CCSD(T)//ωB97X-D3(BJ) predicts that the gas-phase ion-pair formation e⁻ + Mg(NH2)(NEt2) → Mg(NH2)⁻ + NEt2⁺ (rearranged) + e⁻ (remark: not checked against measurements) has a 0 K thermochemical threshold energy of 7.17 eV.
B2GP-PLYP-D3(BJ)//ωB97X-D3(BJ) predicts that the gas-phase dissociative ionization e⁻ + MoCl5(SMe) → MoCl5 + SMe⁺ (rearranged) + 2 e⁻ (remark: not checked against measurements) has a 0 K thermochemical threshold energy of 8.74 eV.
ωB97M-V//ωB97X-D3(BJ) predicts that the gas-phase dissociative electron attachment e⁻ + BMe2(NiPr2) → BMe(NiPr2) + CH3⁻ (remark: not checked against measurements) has a 0 K thermochemical threshold energy of 4.26 eV.
PBE0-D3(BJ)//ωB97X-D3(BJ) gives the gas-phase dissociative electron attachment e⁻ + SbCl2(NHtBu) → SbCl(NHtBu) + Cl⁻ (remark: not checked against measurements) a 0 K thermochemical threshold energy of -0.03 eV.
ωB97M-V//ωB97X-D3(BJ) gives the gas-phase dissociative electron attachment e⁻ + LaCl2(NEt2) → LaCl2⁻ + NEt2 (remark: not checked against measurements) a 0 K thermochemical threshold energy of 2.51 eV.
CCSD(T)//ωB97X-D3(BJ) predicts that the gas-phase dissociative electron attachment e⁻ + MoMeCl5 → MoCl5⁻ + CH3 (remark: not checked against measurements; some of this molecule's thresholds have a large triples correction) has a 0 K thermochemical threshold energy of -3.63 eV.
ωB97M-V//ωB97X-D3(BJ) predicts that the gas-phase dissociative ionization e⁻ + SnF(hmds) → Sn(hmds) + F⁺ + 2 e⁻ (hmds: bis(trimethylsilyl)amido) (remark: not checked against measurements) has a 0 K thermochemical threshold energy of 22.71 eV.
ωB97M-V//ωB97X-D3(BJ) predicts that the gas-phase dissociative ionization e⁻ + SbH2(SMe) → SbH2 + SMe⁺ (rearranged) + 2 e⁻ (remark: not checked against measurements) has a 0 K thermochemical threshold energy of 10.19 eV.
CCSD(T)//ωB97X-D3(BJ) gives the gas-phase dissociative ionization e⁻ + BMe3(NMe3) → BMe3 + NMe3⁺ + 2 e⁻ (remark: not checked against measurements) a 0 K thermochemical threshold energy of 8.59 eV.
CCSD(T)//ωB97X-D3(BJ) gives the gas-phase dissociative ionization e⁻ + GaMe(NEt2) → Ga(NEt2) + CH3⁺ + 2 e⁻ (remark: not checked against measurements) a 0 K thermochemical threshold energy of 10.89 eV.
PBE0-D3(BJ)//ωB97X-D3(BJ) predicts that the gas-phase ion-pair formation e⁻ + Hf(OMe)4(SMe2) → Hf(OMe)4⁻ + Me2S⁺ + e⁻ (remark: not checked against measurements) has a 0 K thermochemical threshold energy of 9.55 eV.
r²SCAN-D4//ωB97X-D3(BJ) predicts that the gas-phase ion-pair formation e⁻ + Co(CO)2(NO)(py) → Co(CO)(NO)(py)⁻ + CO⁺ + e⁻ (py: pyridine) (remark: not checked against measurements; the double hybrid and the other functionals disagree) has a 0 K thermochemical threshold energy of 14.18 eV.